Calculated properties

With r2SCAN, we obtain for Ga3Ge [Fm-3m] an intermediate-to-maximum principal plasma frequency ratio of 1, a solar absorption efficiency of a flat surface of 8 %, a luminous transmittance in daylight (200 nm film) of 0.00 %, a −ε1/ε2 at 555 nm of 3.65, a R(555 nm) of 93 % and a polarization-dependent reflectance difference (555 nm) of 0 points. Calculations on Mo9NiSi6 [I-42m] with r²SCAN+rVV10 yield an intermediate-to-maximum principal plasma frequency ratio of 0.77, a solar absorption efficiency of a flat surface of 38 %, a luminous transmittance in daylight (10 nm film) of 19 %, a −ε1/ε2 at 633 nm of 0.11, a R(633 nm) of 60 % and a polarization-dependent reflectance difference (633 nm) of 2 points. With r2SCAN, we obtain for TiTaCu [P4/nmm] an intermediate-to-maximum principal plasma frequency ratio of 1, a solar absorption efficiency of a flat surface of 40 %, a luminous transmittance in daylight (200 nm film) of 0.00 %, a −ε1/ε2 at 555 nm of 0.09, a R(555 nm) of 57 % and a polarization-dependent reflectance difference (555 nm) of 5 points. With r2SCAN, we obtain for Cr3AlB4 [Pmmm] (remark: only rough, in a semimetal) an intermediate-to-maximum principal plasma frequency ratio of 0.90. With r²SCAN+rVV10, we obtain for Sc4Sb3Te [Cmmm] an intermediate-to-maximum principal plasma frequency ratio of 0.99, a solar absorption efficiency of a flat surface of 59 %, a luminous transmittance in daylight (10 nm film) of 32 %, a −ε1/ε2 at 633 nm of 0.00, a R(633 nm) of 39 % and a polarization-dependent reflectance difference (633 nm) of 2 points. With r²SCAN+rVV10, we obtain for PdGe2 [Pnnm] an intermediate-to-maximum principal plasma frequency ratio of 0.74, a solar absorption efficiency of a flat surface of 42 %, a luminous transmittance in daylight (10 nm film) of 18 %, a −ε1/ε2 at 633 nm of 0.00, a R(633 nm) of 49 % and a polarization-dependent reflectance difference (633 nm) of 7 points. Calculations on ScAuAl2 [Cmcm] with r2SCAN yield an intermediate-to-maximum principal plasma frequency ratio of 0.92, a solar absorption efficiency of a flat surface of 44 %, a luminous transmittance in daylight (10 nm film) of 19 %, a −ε1/ε2 at 633 nm of 0.00, a R(633 nm) of 56 % and a polarization-dependent reflectance difference (633 nm) of 10 points. Calculations on NaAuTe [P6_3/mmc] with r2SCAN (remark: only rough, in a semimetal) yield an intermediate-to-maximum principal plasma frequency ratio of 1. Calculations on MgPt7 [Fm-3m] with r2SCAN yield an intermediate-to-maximum principal plasma frequency ratio of 1, a solar absorption efficiency of a flat surface of 21 %, a luminous transmittance in daylight (10 nm film) of 25 %, a −ε1/ε2 at 532 nm of 1.13, a R(532 nm) of 73 % and a polarization-dependent reflectance difference (532 nm) of 0 points. Calculations on Li3Ba4H10 [I4/mmm] with r2SCAN (remark: only rough, in a semimetal) yield an intermediate-to-maximum principal plasma frequency ratio of 1. Calculations on TaV2W2Si10 [P6222] with r2SCAN yield an intermediate-to-maximum principal plasma frequency ratio of 1, a solar absorption efficiency of a flat surface of 51 %, a luminous transmittance in daylight (200 nm film) of 0.00 %, a −ε1/ε2 at 555 nm of 0.00, a R(555 nm) of 52 % and a polarization-dependent reflectance difference (555 nm) of 5 points. With r²SCAN+rVV10, we obtain for Ta2Se [P4/nmm] an intermediate-to-maximum principal plasma frequency ratio of 1, a solar absorption efficiency of a flat surface of 45 %, a luminous transmittance in daylight (10 nm film) of 32 %, a −ε1/ε2 at 633 nm of 0.14, a R(633 nm) of 54 % and a polarization-dependent reflectance difference (633 nm) of 10 points. Calculations on Ti4CO5 [C2/m] with r²SCAN+rVV10 yield an intermediate-to-maximum principal plasma frequency ratio of 0.83, a solar absorption efficiency of a flat surface of 65 %, a luminous transmittance in daylight (10 nm film) of 71 %, a −ε1/ε2 at 633 nm of 0.00, a R(633 nm) of 19 % and a polarization-dependent reflectance difference (633 nm) of 12 points. With r2SCAN, we obtain for BiSc3Te2 [Immm] an intermediate-to-maximum principal plasma frequency ratio of 0.96, a solar absorption efficiency of a flat surface of 59 %, a luminous transmittance in daylight (200 nm film) of 0.00 %, a −ε1/ε2 at 555 nm of 0.00, a R(555 nm) of 31 % and a polarization-dependent reflectance difference (555 nm) of 2 points. Calculations on HfTiN [Cmmm] with r2SCAN yield an intermediate-to-maximum principal plasma frequency ratio of 0.57, a solar absorption efficiency of a flat surface of 48 %, a luminous transmittance in daylight (10 nm film) of 28 %, a −ε1/ε2 at 633 nm of 0.00, a R(633 nm) of 47 % and a polarization-dependent reflectance difference (633 nm) of 5 points. Calculations on SrRh6Si4 [P-6m2] with r2SCAN yield an intermediate-to-maximum principal plasma frequency ratio of 0.95, a solar absorption efficiency of a flat surface of 45 %, a luminous transmittance in daylight (10 nm film) of 21 %, a −ε1/ε2 at 633 nm of 0.00, a R(633 nm) of 54 % and a polarization-dependent reflectance difference (633 nm) of 2 points. With r2SCAN, we obtain for HfNbN [P4/nmm] an intermediate-to-maximum principal plasma frequency ratio of 1, a solar absorption efficiency of a flat surface of 40 %, a luminous transmittance in daylight (200 nm film) of 0.00 %, a −ε1/ε2 at 555 nm of 0.40, a R(555 nm) of 51 % and a polarization-dependent reflectance difference (555 nm) of 11 points. Calculations on Au2InTe3 [Cc] with r2SCAN yield an intermediate-to-maximum principal plasma frequency ratio of 0.83, a solar absorption efficiency of a flat surface of 64 %, a luminous transmittance in daylight (10 nm film) of 51 %, a −ε1/ε2 at 633 nm of 0.00, a R(633 nm) of 32 % and a polarization-dependent reflectance difference (633 nm) of 5 points. Calculations on HfAs2 [Pnma] with r2SCAN yield an intermediate-to-maximum principal plasma frequency ratio of 0.93, a solar absorption efficiency of a flat surface of 48 %, a luminous transmittance in daylight (10 nm film) of 20 %, a −ε1/ε2 at 633 nm of 0.00, a R(633 nm) of 50 % and a polarization-dependent reflectance difference (633 nm) of 3 points. Calculations on Hf2Ta2C3 [C2/m] with r2SCAN yield an intermediate-to-maximum principal plasma frequency ratio of 0.77, a solar absorption efficiency of a flat surface of 49 %, a luminous transmittance in daylight (10 nm film) of 29 %, a −ε1/ε2 at 633 nm of 0.00, a R(633 nm) of 48 % and a polarization-dependent reflectance difference (633 nm) of 5 points. Calculations on ZrIr3Si2 [C2/m] with r²SCAN+rVV10 yield an intermediate-to-maximum principal plasma frequency ratio of 0.91, a solar absorption efficiency of a flat surface of 49 %, a luminous transmittance in daylight (10 nm film) of 23 %, a −ε1/ε2 at 633 nm of 0.00, a R(633 nm) of 48 % and a polarization-dependent reflectance difference (633 nm) of 6 points. Calculations on ZrPd2 [I4/mmm] with r²SCAN+rVV10 yield an intermediate-to-maximum principal plasma frequency ratio of 1, a solar absorption efficiency of a flat surface of 51 %, a luminous transmittance in daylight (10 nm film) of 36 %, a −ε1/ε2 at 633 nm of 0.00, a R(633 nm) of 38 % and a polarization-dependent reflectance difference (633 nm) of 2 points. With r2SCAN, we obtain for Ta2CrB6 [P6/mmm] an intermediate-to-maximum principal plasma frequency ratio of 1, a solar absorption efficiency of a flat surface of 35 %, a luminous transmittance in daylight (10 nm film) of 22 %, a −ε1/ε2 at 633 nm of 0.33, a R(633 nm) of 62 % and a polarization-dependent reflectance difference (633 nm) of 4 points. Calculations on Nb5Mo [P4/mmm] with r²SCAN+rVV10 yield an intermediate-to-maximum principal plasma frequency ratio of 1, a solar absorption efficiency of a flat surface of 31 %, a luminous transmittance in daylight (200 nm film) of 0.00 %, a −ε1/ε2 at 555 nm of 0.06, a R(555 nm) of 57 % and a polarization-dependent reflectance difference (555 nm) of 1 points. Calculations on SmRhSn [P-62m] with r2SCAN yield an intermediate-to-maximum principal plasma frequency ratio of 0.64, a solar absorption efficiency of a flat surface of 49 %, a luminous transmittance in daylight (10 nm film) of 21 %, a −ε1/ε2 at 633 nm of 0.00, a R(633 nm) of 49 % and a polarization-dependent reflectance difference (633 nm) of 4 points. Calculations on Zr5In4Al [P4/m] with r2SCAN yield an intermediate-to-maximum principal plasma frequency ratio of 1, a solar absorption efficiency of a flat surface of 47 %, a luminous transmittance in daylight (10 nm film) of 29 %, a −ε1/ε2 at 633 nm of 0.00, a R(633 nm) of 48 % and a polarization-dependent reflectance difference (633 nm) of 1 points. With r²SCAN+rVV10, we obtain for BaY2O2 [I4/mmm] an intermediate-to-maximum principal plasma frequency ratio of 1, a solar absorption efficiency of a flat surface of 59 %, a luminous transmittance in daylight (10 nm film) of 66 %, a −ε1/ε2 at 633 nm of 0.00, a R(633 nm) of 29 % and a polarization-dependent reflectance difference (633 nm) of 4 points. With r2SCAN, we obtain for KZr5S8 [C2/m] an intermediate-to-maximum principal plasma frequency ratio of 0.62, a solar absorption efficiency of a flat surface of 62 %, a luminous transmittance in daylight (200 nm film) of 5 %, a −ε1/ε2 at 555 nm of 0.00, a R(555 nm) of 14 % and a polarization-dependent reflectance difference (555 nm) of 7 points. Calculations on Ac5GaTe4 [I4/m] with r²SCAN+rVV10 yield an intermediate-to-maximum principal plasma frequency ratio of 0.86, a solar absorption efficiency of a flat surface of 63 %, a luminous transmittance in daylight (10 nm film) of 57 %, a −ε1/ε2 at 633 nm of 0.00, a R(633 nm) of 25 % and a polarization-dependent reflectance difference (633 nm) of 1 points. Calculations on NiCu7 [Fm-3m] with r2SCAN yield an intermediate-to-maximum principal plasma frequency ratio of 1, a solar absorption efficiency of a flat surface of 25 %, a luminous transmittance in daylight (200 nm film) of 0.00 %, a −ε1/ε2 at 555 nm of 0.96, a R(555 nm) of 69 % and a polarization-dependent reflectance difference (555 nm) of 0 points. Calculations on ZrInAl [I4_1/amd] with r2SCAN yield an intermediate-to-maximum principal plasma frequency ratio of 1, a solar absorption efficiency of a flat surface of 45 %, a luminous transmittance in daylight (10 nm film) of 21 %, a −ε1/ε2 at 633 nm of 0.00, a R(633 nm) of 52 % and a polarization-dependent reflectance difference (633 nm) of 1 points. Calculations on PaC [Fm-3m] with r²SCAN+rVV10 yield an intermediate-to-maximum principal plasma frequency ratio of 1, a solar absorption efficiency of a flat surface of 50 %, a luminous transmittance in daylight (200 nm film) of 0.00 %, a −ε1/ε2 at 555 nm of 0.00, a R(555 nm) of 37 % and a polarization-dependent reflectance difference (555 nm) of 0 points.